Simulation summary

Formula; Symmetry; Functional; V/N [Å³/atom]
KBiRe2O6; Pmn21; r2SCAN+rVV10; 12.6